Simulation summary

Task: estimate the PET-OMAD-S+D3(BJ) (machine-learned potential) result for AuIrS₂ (R3̄m).
Answer: shear modulus (Hill average) 50.15 GPa, Young's modulus (Hill average) 132.5 GPa, elastic constant C11 163.2 GPa, elastic constant C12 60.98 GPa, elastic constant C13 105.4 GPa and elastic constant C33 347.4 GPa

Q: What does DFT (PBEsol) give for Ga₃AlSbAs₃ (Amm2)?
A: The shear modulus (Hill average) is 38.41 GPa, the Young's modulus (Hill average) is 96.15 GPa, the Poisson's ratio (Hill average) is 0.252, the Vickers hardness (empirical estimate) is 5.800 GPa and the longitudinal speed of sound in a polycrystal is 4.805 km/s.

Task: estimate the Stillinger-Weber (force field) result for Cd4S2SeTe (I-42m).
Answer: shear modulus (Hill average) 31.54 GPa, Young's modulus (Hill average) 79.21 GPa, elastic constant C11 88.47 GPa, elastic constant C12 36.31 GPa, elastic constant C13 37.08 GPa and elastic constant C33 88.18 GPa

Q: What does PET-OMAD-S (machine-learned potential) give for BaPbSSe (R3m)?
A: The shear modulus (Hill average) is 22.28 GPa, the Young's modulus (Hill average) is 57.39 GPa, the elastic constant C11 is 72.57 GPa, the elastic constant C12 is 26.69 GPa, the elastic constant C13 is 36.20 GPa and the elastic constant C33 is 62.85 GPa.